With transition-state theory on optB88-vdW//r²SCAN+rVV10, we obtain for bis(ethylcyclopentadienyl)ruthenium adsorbed on a full inhibitor layer of isopropanol (bound by iPrOH → C3H7O* + ½ H2; 3.8 per nm²) on clean Ru(0001) surface (simulation cell cross-section 1.57 nm²) (remark: not checked against measurements; with estimated vibrations) a 150 °C rate constant for desorption as the intact molecule, as log10(k/s⁻¹) of 10.0, a 250 °C rate constant for desorption as the intact molecule, as log10(k/s⁻¹) of 11.6 and a 350 °C rate constant for desorption as the intact molecule, as log10(k/s⁻¹) of 12.7.
With transition-state theory on HSE06-D3(BJ)//r²SCAN+rVV10, we obtain for (dimethylamino)trimethylsilane adsorbed on Cl/NH-terminated β-Si3N4(0001) (6.0 Cl nm⁻², 6.0 NH nm⁻²) (simulation cell cross-section 1.50 nm²) (remark: not checked against measurements) a 150 °C rate constant for desorption as the intact molecule, as log10(k/s⁻¹) of 11.8 and a 250 °C rate constant for desorption as the intact molecule, as log10(k/s⁻¹) of 12.7.
With transition-state theory on optB88-vdW//r²SCAN+rVV10, we obtain for (1-ethyl-1,4-cyclohexadiene)(ethylbenzene)ruthenium adsorbed on a full inhibitor layer of bis(dimethylamino)dimethylsilane (bound by SiMe2(NMe2)2 + H* → SiC4H12N* + C2H7N; 0.7 per nm²) on methylated amorphous SiO2 with 2.8 × 10¹⁴ Si-CH3/cm² and 1.4 × 10¹⁴ OH/cm² (SiOCH model) (simulation cell cross-section 1.45 nm²) (remark: not checked against measurements; one patch of a glass that a learned potential made; the slab may have a lower form; with estimated vibrations) a 150 °C rate constant for desorption as the intact molecule, as log10(k/s⁻¹) of 8.8, a 250 °C rate constant for desorption as the intact molecule, as log10(k/s⁻¹) of 10.8 and a 350 °C rate constant for desorption as the intact molecule, as log10(k/s⁻¹) of 12.1.
Calculations on bis(tert-butylimido)bis(dimethylamido)molybdenum adsorbed on a full inhibitor layer of butylphosphonic acid (bound by BuPO3H2 → PC4H10O3* + ½ H2; 5.4 per nm²), less one molecule per cell, on bare W(110) (1.48 nm² cell) with transition-state theory on optB88-vdW//r²SCAN+rVV10 (remark: not checked against measurements; the reference layer relaxed to a lower form; with estimated vibrations) yield a 150 °C rate constant for desorption as the intact molecule, as log10(k/s⁻¹) of 9.9, a 250 °C rate constant for desorption as the intact molecule, as log10(k/s⁻¹) of 11.8 and a 350 °C rate constant for desorption as the intact molecule, as log10(k/s⁻¹) of 13.1.
With transition-state theory on optB88-vdW//r²SCAN+rVV10, we obtain for tetrakis(dimethylamido)molybdenum adsorbed on a full inhibitor layer of butanethiol (bound by BuSH → C4H9S* + ½ H2; 5.6 per nm²), less one molecule per cell, on bare TiN(100) (1.78 nm² cell) (remark: not checked against measurements; its electronic state is in doubt; the reference layer relaxed to a lower form; with estimated vibrations) a 150 °C rate constant for desorption as the intact molecule, as log10(k/s⁻¹) of 8.6, a 250 °C rate constant for desorption as the intact molecule, as log10(k/s⁻¹) of 10.6 and a 350 °C rate constant for desorption as the intact molecule, as log10(k/s⁻¹) of 11.9.
With transition-state theory on ωB97M-V//r²SCAN+rVV10, we obtain for trichloro(cyclopentadienyl)hafnium adsorbed on Si(100) (2×1) reconstructed surface with every dimer atom capped by one H (simulation cell cross-section 1.18 nm²) (remark: not checked against measurements) a 150 °C rate constant for desorption as the intact molecule, as log10(k/s⁻¹) of 11.4 and a 250 °C rate constant for desorption as the intact molecule, as log10(k/s⁻¹) of 12.6.
With transition-state theory on optB88-vdW//r²SCAN+rVV10, we obtain for tricarbonyl(trimethylenemethane)ruthenium adsorbed on a full inhibitor layer of benzenethiol (bound by PhSH → C6H5S* + ½ H2; 5.4 per nm²) on clean Cu(111) surface (simulation cell cross-section 1.48 nm²) (remark: not checked against measurements; with estimated vibrations) a 150 °C rate constant for desorption as the intact molecule, as log10(k/s⁻¹) of 12.3.
Calculations on a full inhibitor layer of benzaldehyde (bound by benzaldehyde → benzaldehyde*) on a-HfO2 (6.7 OH/nm²) (1.19 nm² periodic slab, molecular surface concentration 0.8 nm⁻²) with transition-state theory on optB88-vdW//r²SCAN+rVV10 (remark: r2SCAN+rVV10 missed its lab check on layers' densities and losses; one more molecule would fit; one patch of a glass that a learned potential made; this layer may not form) yield a 150 °C rate constant for desorption as the intact molecule, as log10(k/s⁻¹) of 3.1, a 250 °C rate constant for desorption as the intact molecule, as log10(k/s⁻¹) of 6.0, a 350 °C rate constant for desorption as the intact molecule, as log10(k/s⁻¹) of 7.9 and a 450 °C rate constant for desorption as the intact molecule, as log10(k/s⁻¹) of 9.2.
Calculations on tetrakis(dimethylamido)molybdenum adsorbed on a full inhibitor layer of acetylacetone (enol) (bound by Hacac + OH* → C5H7O2* + H2O; 3.6 per nm²) on amorphous Al2O3 with 7.2 OH per nm² (1.11 nm² cell) with transition-state theory on r²SCAN+rVV10 (remark: not checked against measurements; one patch of a glass that a learned potential made; the slab has a lower form; with estimated vibrations) yield a 150 °C rate constant for desorption as the intact molecule, as log10(k/s⁻¹) of 12.4.